DFT results

r2SCAN and r2SCAN+rVV10 run on CdSb2 (space group Pna21) finished: ion-clamped dielectric constant = 12.1, phonon contribution to the static permittivity = 1.36, RI = 3.47, optical anisotropy Δn = 0.140, reflectance in the transparent region below the gap = 0.306, electronic polarisability = 19.9 Å³ per formula unit
r2SCAN+SOC run on ordered Hg0.5Cd0.5Te (space group Pmn21) (remark: The undoped crystal's own electrons and holes change the coefficient by 10 μV/K or more up to 10¹⁸ per cm³ at 300 K, up to 10¹⁹ at 600 K and up to 10²⁰ at 900 K, and the second set's often at heavier doping and lower temperature too. Those values, of which some even have their sign reversed, hang on the gap, and on giving electrons and holes the same relaxation time. r2SCAN usually makes a gap too narrow. HSE06 gives these bands a gap of 0.45 eV) finished: carrier concentration n = p in the undoped material at 300 K = 9.7e+16 cm^-3, carrier concentration n = p in the undoped material at 600 K = 1e+18 cm^-3, carrier concentration n = p in the undoped material at 900 K = 3.3e+18 cm^-3
r2SCAN run on ZnAlPS (space group R3m), at 300 K finished: phonon frequency below which 50% of the heat is carried = 54 cm^-1, phonon frequency below which 90% of the heat is carried = 165 cm^-1
r2SCAN run on SrCrSeO6 (space group C2) (remark: without LO-TO splitting) finished: highest phonon wavenumber at q = 0 (without LO–TO splitting) = 722 cm^-1
r2SCAN run on In3O2F5 (space group Pnma), 300 K finished: phonon thermal conductivity along the a axis = 3.9 W/(m·K), lattice thermal conductivity along the b axis = 2.2 W/(m·K), lattice thermal conductivity κl in the c direction = 3.0 W/(m·K)
r2SCAN+U run on CoSiF6 (space group R-3), 300 K finished: phonon frequency below which 50% of the heat is carried for a grain size of 100 nm = 77 cm^-1, phonon frequency below which 90% of the heat is carried for a grain size of 100 nm = 224 cm^-1
r2SCAN run on AuCuSe2S2 (space group P21/m), 300 K finished: phonon frequency below which 50% of the heat is carried for a grain size of 100 nm = 45 cm^-1, phonon frequency below which 90% of the heat is carried for a grain size of 100 nm = 84 cm^-1
r2SCAN+SOC run on InBi3S6 (space group Cmc21) (remark: The undoped crystal's own electrons and holes change the coefficient by 10 μV/K or more up to 10¹⁸ per cm³ at 900 K, and the second set's often at heavier doping and lower temperature too. Those values hang on the gap, and on giving electrons and holes the same relaxation time. r2SCAN usually makes a gap too narrow. HSE06 gives these bands a gap of 1.46 eV) finished: undoped electrical conductivity over relaxation time at 600 K = 0.00016 ×10¹⁸ per Ω m s, undoped electrical conductivity over relaxation time at 900 K = 0.011 ×10¹⁸ per Ω m s
r2SCAN run on ordered FeSe1.5S0.5 (space group Pm) finished: elastic modulus c44 = 83.4 GPa, elastic modulus c55 = 120 GPa, elastic modulus c66 = 116 GPa, elastic modulus c15 = 3.8 GPa, elastic modulus c25 = -0.7 GPa, elastic modulus c35 = -3.8 GPa
r2SCAN run on CsNa2Cl3·2H2O (space group C2/c) finished: highest LO frequency of the IR-active modes = 3585 cm^-1
r2SCAN+U and HSE06 run on Pr2NiO4 (space group P42/ncm) finished: highest LO frequency of the IR-active modes = 690 cm^-1
r2SCAN run on InSc4S2 (space group Cmcm) finished: a-axis plasma energy = 3.4 eV, plasma energy ħω_p in the b direction = 2.7 eV, c-axis plasma frequency = 1.8 eV
r2SCAN run on CrB-type ScSi finished: Δa/a0 in percent at a ΔV/V0 of 1% = 0.36, relative change in lattice constant b (%) for a volume expansion of 1% = 0.32, percentage change in lattice constant c for a volume change of 1% = 0.31
r2SCAN+rVV10 run on vacancy-ordered double perovskite PtCs2Cl6 (space group Fm-3m), 300 K finished: phononic part of the thermal conductivity = 0.98 W/(m·K), monoisotopic lattice thermal conductivity = 0.99 W/(m·K), κ_lat (grain size 100 nm) = 0.80 W/(m·K), phonon thermal diffusivity = 0.73 mm²/s, volumetric heat capacity at constant volume = 1.35 MJ/(m³ K), heat-capacity-weighted anharmonic linewidth (% of frequency) = 3.1
r2SCAN run on NaLiSe (space group Pnma) finished: conduction-band Fröhlich electron–phonon coupling constant = 1.42, electron polaron binding energy = 47 meV, electron polaron effective mass = 0.34 m₀, hole Fröhlich coupling constant = 3.09, h⁺ polaron binding energy = 106 meV, mean energy of the longitudinal polar phonons = 33 meV
r2SCAN+rVV10 run on SnHPO4 (space group P21/c) finished: Δa/a0 in percent at a ΔV/V0 of 1% = 0.06, relative change in lattice constant b (%) for a volume expansion of 1% = 0.54, percentage change in lattice constant c for a volume change of 1% = 0.41
HSE06+SOC run on CaCdGe (space group P-62m), holes finished: S (600 K, doping 1e+18 cm⁻³) = -48 uV/K, S (600 K, doping 1e+19 cm⁻³) = -42 uV/K, S (600 K, doping 1e+20 cm⁻³) = 11 uV/K, S (600 K, doping 1e+21 cm⁻³) = 38 uV/K
HSE06+SOC run on YScTeO6 (space group P-31c), holes (remark: The holes are so heavy that they may hop rather than move in bands, which the calculation assumes) finished: S (600 K, doping 1e+18 cm⁻³) = 872 uV/K, S (600 K, doping 1e+19 cm⁻³) = 674 uV/K, S (600 K, doping 1e+20 cm⁻³) = 476 uV/K, S (600 K, doping 1e+21 cm⁻³) = 278 uV/K
r2SCAN run on delafossite RhCuO2 (space group R-3m) finished: u_rms,∥c(Cu, 298 K) = 0.066 Å, rms displacement of Cu perpendicular to c at 298 K = 0.122 Å, u_rms,∥c(Rh, 298 K) = 0.064 Å, rms displacement of Rh perpendicular to c at 298 K = 0.056 Å, u_rms,∥c(O, 298 K) = 0.070 Å, rms displacement of O perpendicular to c at 298 K = 0.073 Å
r2SCAN run on In3Rh (space group P42/mnm) finished: compressive thermal stress along a per unit temperature rise in a fixed cell at 300 K = 2.8 MPa/K, temperature derivative of thermal pressure in the b direction at 300 K = 2.8 MPa/K, temperature derivative of thermal pressure in the c direction at 300 K = 2.1 MPa/K
r2SCAN run on ZnSb2O4 (space group P42/mbc) finished: rms atomic displacement of zinc per Cartesian direction at 298 K = 0.108 Å, rms atomic displacement of antimony per Cartesian direction at 298 K = 0.109 Å, rms atomic displacement of oxygen per Cartesian direction at 298 K = 0.125 Å
r2SCAN+rVV10 run on CrGeSe3 (space group R-3), at 300 K finished: v_median of heat carriers along the axis of smallest κ = 1.4 km s⁻¹, median lifetime of heat-carrying phonons along the direction of lowest thermal conductivity = 77 ps
r2SCAN run on AlCu7 (space group Fm-3m), Al 2p core electrons, reference: aluminium, in space group 225 finished: binding energy relative to the Fermi level = 72.34 eV, core-level binding energy shift = -0.36 eV, initial-state contribution to the binding energy shift = -0.58 eV, final-state contribution to the CLS = 0.22 eV
r2SCAN+U run on Cr3BO6 (space group Pnma) finished: energy above hull (E_hull) = 21 meV atom⁻¹, D_calc = 4.74 g/cc
r2SCAN+rVV10 run on Bi2OS2 (space group P4/nmm) finished: largest phonon frequency in the Brillouin zone = 513 cm^-1, highest LO phonon frequency at Γ = 513 cm^-1, ⟨ωph⟩ = 181 cm^-1, Debye characteristic temperature from the first moment of the phonon spectrum = 347 K, largest gap in the vibrational density of states (VDOS) = 0 cm^-1, E_ZPE = 33.7 meV atom⁻¹
r2SCAN+U+rVV10 run on CsMnBr3 (space group P63/mmc) finished: rms atomic displacement of cesium per Cartesian direction at 298 K = 0.177 Å, rms atomic displacement of manganese per Cartesian direction at 298 K = 0.141 Å, rms atomic displacement of bromine per Cartesian direction at 298 K = 0.149 Å
PBEsol+SOC run on In6PtSr (space group P4/mmm) finished: plasma frequency ωp = 4.7 eV, rms electron speed at EF = 0.83 ×10⁶ m/s, spin-summed density of states at the Fermi energy = 0.31 per eV per atom, electron-phonon coupling strength = 0.39, λtr = 0.38, phonon energy ħω where cumulative λtr(ω) reaches λtr/2 = 8.3 meV
r2SCAN run on BaTeF6 (space group Fdd2) (remark: signs depend on the cell's orientation) finished: clamped-ion electro-optic coefficient r33 = 0.21 pm/V, clamped-ion electro-optic coefficient r42 = 0.18 pm/V, clamped-ion electro-optic coefficient r23 = 0.17 pm/V, clamped-ion electro-optic coefficient r51 = -0.03 pm/V, clamped-ion electro-optic coefficient r13 = -0.03 pm/V
r2SCAN+SOC run on ZnGa2Se2S2 (space group C2), holes finished: S (900 K, doping 1e+18 cm⁻³) = 734 uV/K, S (900 K, doping 1e+19 cm⁻³) = 536 uV/K, S (900 K, doping 1e+20 cm⁻³) = 343 uV/K, S (900 K, doping 1e+21 cm⁻³) = 173 uV/K
r2SCAN+U run on NiMg3O4 (space group Pm-3m) finished: vibrational free energy at 50 K = 71 meV atom⁻¹, vibrational free energy at 100 K = 70 meV atom⁻¹, vibrational free energy at 200 K = 65 meV atom⁻¹, vibrational free energy at 298 K = 54 meV atom⁻¹, vibrational free energy at 600 K = -17 meV atom⁻¹, vibrational free energy at 1000 K = -167 meV atom⁻¹
r2SCAN run on Ti4ON3 (space group Pm-3m), N 1s core electrons, reference: TiN, in space group 225 finished: binding energy relative to the Fermi level = 397.28 eV, core-level binding energy shift = 0.11 eV, initial-state contribution to the binding energy shift = 0.13 eV, final-state contribution to the CLS = -0.01 eV
HSE06+SOC run on SnBeCu2Te4 (space group I-4) finished: Seebeck coefficient along a at zero doping and T = 300 K = -167 uV/K, Seebeck coefficient along a at zero doping and T = 600 K = -112 uV/K, Seebeck coefficient along a at zero doping and T = 900 K = -69 uV/K, intrinsic Scc(300 K) = -193 uV/K, intrinsic Scc(600 K) = -54 uV/K, intrinsic Scc(900 K) = 8 uV/K